Computed values

## Al1 Sb1 in No. 63
DFT-r2SCAN results
remark: doubtful: it relaxed to a cell whose proportions differ from the given one's by over 8%
DOS within ~0.2 eV of EF: 0.378 states/eV per atom
Fermi velocity averaged over the Fermi surface: 7.574 10⁵ m/s

## Ag1 Bi4 Cu2 in No. 166, under 6 GPa pressure
DFT-PBEsol results
DOS within ~0.2 eV of EF: 0.408 states/eV per atom

## Ge4 Nb1 Ti2 Zr3 in No. 38, ε_biax = +0.8% in the (100) plane
WC results
DOS within ~0.2 eV of EF: 0.849 states/eV per atom

## Al5 Cu2 in No. 166, ε_biax = -0.8% in the (0001) plane
DFT-PBEsol results
DOS within ~0.2 eV of EF: 0.330 states/eV per atom
strain energy: 1.133 meV atom⁻¹
average in-plane stress (tensile positive): -1.487 GPa

## Ru1 Si1 in No. 59
DFT-r2SCAN results
DOS within ~0.2 eV of EF: 0.451 states/eV per atom
Fermi velocity averaged over the Fermi surface: 4.045 10⁵ m/s

## Mg5Cd3 in Cmmm, on the lattice of Mg5Ag3
DFT (LDA) results
DOS within ~0.2 eV of EF: 0.309 states/eV per atom

## Au1 Eu1 in No. 63, +1.6% biaxial (001) strain at constant perpendicular cell length
DFT-PBEsol results
DOS within ~0.2 eV of EF: 2.328 states/eV per atom
Fermi velocity averaged over the Fermi surface: 1.408 10⁵ m/s
spin polarization ratio near the Fermi energy: 75.79 %
maximum site-projected spin moment: 6.583 Bohr magnetons
strain energy: 3.806 meV atom⁻¹
average in-plane stress (tensile positive): 1.773 GPa

## Si1 U3 in No. 140, ε_biax = +2.4% in the (100) plane
DFT-HSE06 results
remark: doubtful: the average over energy may be far from the value at the Fermi level itself, and can even change the other way
DOS within ~0.2 eV of EF: 1.022 states/eV per atom

## Heusler MnCo₂Ge, ε_biax = +1.6% in the (001) plane
DFT (LDA) results
DOS within ~0.2 eV of EF: 0.369 states/eV per atom
Fermi velocity averaged over the Fermi surface: 4.504 10⁵ m/s
spin polarization ratio near the Fermi energy: 78.53 %
maximum site-projected spin moment: 2.914 Bohr magnetons
expt.: unstrained MnCo2Ge (L21, Fm-3m): ordered moment = 3.6 μB (for Mn)

## Mn3 W4 in No. 166, at the lattice parameters of W₄Mo₃
DFT-r2SCAN results
DOS within ~0.2 eV of EF: 0.804 states/eV per atom
spin polarization ratio near the Fermi energy: -12.65 %
maximum site-projected spin moment: 3.747 Bohr magnetons

## Mo1 Pt1 Se6 Sn1 in No. 156
DFT-r2SCAN results
DOS within ~0.2 eV of EF: 0.180 states/eV per atom

## 1T-NbS₂ in No. 164, uniaxial strain ∥ [112̄0]: +2%, transverse dimensions constant
MVS results
DOS within ~0.2 eV of EF: 0.634 states/eV per atom
Fermi velocity averaged over the Fermi surface: 4.367 10⁵ m/s